Calculated properties

| Compound | Case | Functional | Remark | net Ru atom uptake per ALD cycle at 200 °C [atoms/nm²] | net Ru atom uptake per ALD cycle at 300 °C [atoms/nm²] | net Ru atom uptake per ALD cycle at 400 °C [atoms/nm²] |
|---|---|---|---|---|---|---|
| thermal ALD of Ru on Ru(10-11) from Ru(C2H5)Cp(CO)2, then O3 | doses: 10 Pa for 2 s then 100 Pa for 10 s, with 5 s purges | a mean-field microkinetic model on RPBE//rev-vdW-DF2 (worse than guessing on published processes) | this model missed its lab check; the model has no sink for the precursor's carbon, so any that stays limits growth; saturation is unsure, as dense layers rebuild the surface; self-limited growth | 0.65 | 0.53 | 0.30 |